First-principles data

Ti₃Cr₃Si₂ (R32) by revTPSS → density of electronic states g(E) within roughly 0.4 eV on either side of the Fermi level 1.161 states/eV per atom
Ta2Nb2MoP5 (P-6m2) by DFT-r2SCAN → density of electronic states g(E) within roughly 0.4 eV on either side of the Fermi level 0.288 states/eV per atom
La₂Ag₂Al₃ (C2/m), Ni replacing Al (Ni_{Al}) (5-fold site), 1-in-12 replacement by DFT-PBEsol → density of electronic states g(E) within roughly 0.4 eV on either side of the Fermi level 0.639 states/eV per atom
Pd5Al3 (Pbam), Li substituting for Al (8-fold site), 1 in 12 by r2SCAN+rVV10 → density of electronic states g(E) within roughly 0.4 eV on either side of the Fermi level 0.281 states/eV per atom